Computed values

With r2SCAN+rVV10, we obtain for one triplet O2 molecule in amorphous MgSiO3 (at one cell's lowest site, centred 2.6 Å from the nearest atom of the undisturbed glass, closest contact O to Mg 2.31 Å, at rest) (remark: a learned potential made the glass; bonds of the glass change; the search can miss sites where the gas takes an electron or reacts) a sum of the net Bader charges of the molecule's atoms of -0.09 e, an integrated spin density on the molecule divided by the free-molecule value of 0.97, an intramolecular bond distance of 1.230 Å, a greatest distance moved by any atom of the glass of 0.68 Å and a strain energy stored in the glass of 0.10 eV.
Calculations on one H2 molecule in non-crystalline GeSe (at one cell's bottleneck, centred 2.4 Å from the nearest atom of the undisturbed glass, closest contact H to Se 2.49 Å, at the transition state) with r2SCAN+rVV10 (remark: a learned potential made the glass; the top is approximate, as no saddle converged) yield a sum of the net Bader charges of the molecule's atoms of -0.05 e, an intramolecular bond distance of 0.749 Å, a greatest distance moved by any atom of the glass of 0.46 Å and a strain energy stored in the glass of 0.15 eV.